Calculated properties

| compound | space group | system | theory | remark | result |
|---|---|---|---|---|---|
| hexagonal lanthanum(III) oxide | No. 164 | hafnium–nitrogen complex (Hf_La–N_O), minimum-energy configuration at every charge state | DFT-HSE06 | the supercell may bias an open shell's anisotropy; not checked against measurements | lowest principal elastic dipole moment at charge -1 and EF = Ev (positive sign: defect expands the lattice) -4.3 eV; middle principal elastic dipole moment at charge -1, Fermi level at VBM (sign convention: positive expands the crystal) 0.2 eV; largest principal value of the elastic dipole tensor in charge state -1 with the Fermi level at the VBM (positive for lattice expansion) 2.6 eV |
| diamond-cubic germanium | - | substitutional nickel, minimum-energy configuration at every charge state | DFT-r2SCAN | the spin is unsure | lowest principal elastic dipole moment at charge -1 and EF = Ev (positive sign: defect expands the lattice) -9.0 eV; middle principal elastic dipole moment at charge -1, Fermi level at VBM (sign convention: positive expands the crystal) -4.4 eV; largest principal value of the elastic dipole tensor in charge state -1 with the Fermi level at the VBM (positive for lattice expansion) 2.8 eV |
| rutile GeO2 | P42/mnm | interstitial Mo, in the lowest form on its migration path | DFT-r2SCAN | a rival form or path lies close; the supercell may bias an open shell's anisotropy; not checked against measurements | lowest principal elastic dipole moment at charge +2 and EF = Ev (positive sign: defect expands the lattice) 42.7 eV; middle principal elastic dipole moment at charge +2, Fermi level at VBM (sign convention: positive expands the crystal) 48.3 eV; largest principal value of the elastic dipole tensor in charge state +2 with the Fermi level at the VBM (positive for lattice expansion) 53.6 eV |
| o-hafnium dioxide | No. 29 | silicon–yttrium complex (Si_Hf–Y_Hf), minimum-energy configuration at every charge state | DFT-r2SCAN | not checked against measurements | lowest principal elastic dipole moment at charge -1 and EF = Ev (positive sign: defect expands the lattice) 8.4 eV; middle principal elastic dipole moment at charge -1, Fermi level at VBM (sign convention: positive expands the crystal) 12.9 eV; largest principal value of the elastic dipole tensor in charge state -1 with the Fermi level at the VBM (positive for lattice expansion) 19.4 eV |
| diamond cubic elemental silicon | - | aluminum–tellurium complex (Al_Si–Te_Si), minimum-energy configuration at every charge state | DFT-HSE06 | - | lowest principal elastic dipole moment at charge +1 and EF = Ev (positive sign: defect expands the lattice) 9.6 eV; middle principal elastic dipole moment at charge +1, Fermi level at VBM (sign convention: positive expands the crystal) 11.1 eV; largest principal value of the elastic dipole tensor in charge state +1 with the Fermi level at the VBM (positive for lattice expansion) 11.1 eV |
| m-zirconium oxide | - | germanium–yttrium complex (Ge_Zr–Y_Zr), minimum-energy configuration at every charge state | DFT-r2SCAN | not checked against measurements | lowest principal elastic dipole moment at charge -1 and EF = Ev (positive sign: defect expands the lattice) -7.8 eV; middle principal elastic dipole moment at charge -1, Fermi level at VBM (sign convention: positive expands the crystal) 3.5 eV; largest principal value of the elastic dipole tensor in charge state -1 with the Fermi level at the VBM (positive for lattice expansion) 11.0 eV |
| wurtzite GaN | P63mc | Fe on Ga's site next to interstitial F, in its lowest form at each charge | DFT-r2SCAN | not checked against measurements | lowest principal elastic dipole moment at charge -1 and EF = Ev (positive sign: defect expands the lattice) 10.2 eV; middle principal elastic dipole moment at charge -1, Fermi level at VBM (sign convention: positive expands the crystal) 10.6 eV; largest principal value of the elastic dipole tensor in charge state -1 with the Fermi level at the VBM (positive for lattice expansion) 13.2 eV |
| 4H-carborundum | - | substitutional vanadium impurity at the silicon site paired with interstitial carbon, minimum-energy configuration at every charge state | DFT-HSE06 | not checked against measurements | lowest principal elastic dipole moment at charge -1 and EF = Ev (positive sign: defect expands the lattice) 11.4 eV; middle principal elastic dipole moment at charge -1, Fermi level at VBM (sign convention: positive expands the crystal) 11.4 eV; largest principal value of the elastic dipole tensor in charge state -1 with the Fermi level at the VBM (positive for lattice expansion) 36.5 eV |